Within PET-OMat-S+D3(BJ) (machine-learned potential), Ba2S3 (barium sulfide) [I4_1md, #109] is found to have an average volume per atom of 28.6 Å³ per atom.
The (0 0 1) face of tetragonal γ-LiAlO2 (film thickness 4.7 Å) was studied in DFT (PBE), where its electron affinity equals 2.55 eV.